Calculated properties

compound & symmetry & method & shear modulus (VRH average) [GPa] & VRH Young's modulus [GPa] & Poisson's ratio (Voigt–Reuss–Hill average) & v$_{L}$ (polycrystal) [km/s] & transverse acoustic velocity v$_{T}$ in polycrystalline form [km/s] \\
\hline
Na2GeSeTe & P21/m & PBEsol & 8.29 & 21.87 & 0.318 & 2.878 & 1.487 \\